NiAs-type CrSb (10-11)
functional: r²SCAN
E_vac − EF: 4.14 eV